PET-OMat-S (machine-learned potential) gives NiO (R-3m) (+1% biaxial strain in the (0001) plane) an energy relative to the unstrained cell of 1.703 meV/atom and a mean in-plane stress, positive in tension of 2.950 GPa. GGA-PBEsol gives NaLi₅P₂ (P3m1, trigonal) (under biaxial strain of -1% in the (0001) plane) an energy relative to the unstrained cell of 1.217 meV/atom and a mean in-plane stress, positive in tension of -1.042 GPa. SevenNet-0 (machine-learned potential) gives HfTa3C4 (Pm-3m) (+3% biaxial strain in the (111) plane, other dimensions held) an energy relative to the unstrained cell of 41.82 meV/atom and a mean in-plane stress, positive in tension of 18.28 GPa. GFN1-xTB (tight binding) gives TaWTi6C8 (P2/m) (-0.75% uniaxial strain along [010]) an energy relative to the unstrained cell of 0.591 meV/atom and a uniaxial stress, positive in tension of -3.013 GPa.